Calculated properties

According to DD-r²SCAN, the point defect In_Hf in HfO₂ (hafnium oxide) in No. 29 (μ_tot(q = -2) = 1 μB, μ_tot(q = -3) = 0 μB) (remark: one charge is never the lowest (negative U); the same atoms are lower as another defect; such values missed their lab check) has a 0 K emission peak width (FWHM) for capture of a VBM hole by the -3 charge state of 0.51 eV.